Computed values

| Formula | System | Theory | Remark | Result |
|---|---|---|---|---|
| β-phase Si3N4 (0001) surface with areal densities of 6.0 NH2/nm² and 6.0 NH/nm² | band of the symmetric N-H stretch of weakly hydrogen-bonded NH2 bonded to Si (one mode per cell) at the reacting site after the step N-H* + RuCp2 → N-Ru(C5H5)* + CpH, simulation cell of 1.5 nm² | rev-vdW-DF2 | not checked against measurements; the product may have lower forms | infrared intensity (per cell, field normal to the surface) 41 km/mol |
| α-cristobalite SiO2(101) with 4.9 single silanols per nm² | band of the bend of CH bonded to two C and Hf (the 2nd highest in wavenumber of 6 such; 2 modes per cell) at the reacting site after the step O-H* + HfCp2Cl2 → O-Hf(C5H5)2Cl* + HCl, 1.6 nm² cell | r2SCAN+rVV10 | not checked against measurements; the product may have lower forms | infrared intensity (per cell, field normal to the surface) 0.1 km/mol |
| bare Ir(111) | band of the bend of SiH bonded to three Ir (the higher in wavenumber of 2 such; one mode per cell) at the reacting site after the step SiH2Cl* → SiH2* + Cl* (earlier: SiH2Cl2 dissociates at its bond to Cl), 1.0 nm² cell | PBEsol | not checked against measurements; one H had left the Si atom beforehand, which the equation doesn't show; the product may have lower forms | infrared intensity (per cell, field normal to the surface) 2.1 km/mol |
| adsorbate-free Mo(110) | band of the symmetric C-H stretch of CH3 bonded to three Mo (one mode per cell) at the reacting site after the step GaMe3 → GaMe2* + Me*, simulation cell of 1.1 nm² | rev-vdW-DF2 | not checked against measurements; the product may have lower forms | infrared intensity (per cell, field normal to the surface) 0.5 km/mol |
| otherwise hydrogen-terminated Si(110) surface | band of the Si-H stretch of SiH bonded to three Si (mixed with the Ge-H stretch of GeH3 bonded to Si; 3 modes per cell) at the reacting site after the step Ge2H6(g) → GeH3* + GeH3* (at two bonded surface atoms (bare Si and bare Ge)), simulation cell of 1.3 nm² | PBEsol | not checked against measurements; the product may have lower forms; rough, from few k-points | infrared intensity (per cell, summed over both in-plane directions) 520 km/mol |
| hydroxylated (-111) face of monoclinic-phase HfO2 with singly coordinated OH at 2.3 nm⁻² and bridging OH at 2.3 nm⁻² | band of the torsion of OH bonded to Hf (mixed with the motion of the slab's own bonds; one mode per cell) at the reacting site before the step O-H* + SiH3(NSi2H6) → O-SiH3* + disilazane, simulation cell of 1.3 nm² | r2SCAN+rVV10 | not checked against measurements; less sure, as it couples to atoms that were held | infrared intensity (per cell, field normal to the surface) 21 km/mol |
| amorphous InGaZnO4 with a surface OH density of 6.9 nm⁻² | band of the bend of OH bonded to Ga (one mode per cell) at the reacting site after the step O-SiH3* + H2O → O-SiH2(OH)* + H2 (earlier: SiH3(NiPr2) binds at O-H and loses NiPr2 as HNiPr2), simulation cell of 1.2 nm² | r2SCAN+rVV10 | not checked against measurements; one small patch, and a learned potential made the glass; the product may have lower forms | infrared intensity (per cell, field normal to the surface) 9.3 km/mol |
| adsorbate-free Ru(0001) | band of the antisymmetric deformation of CH3 bonded to N (the lower in wavenumber of 2 such; 2 modes per cell) at the reacting site before the step NMe2* → MeN=CH2* + H* (earlier: NMe2 is adsorbed alone), simulation cell of 1.0 nm² | rev-vdW-DF2 | not checked against measurements | infrared intensity (per cell, field normal to the surface) 0.0 km/mol |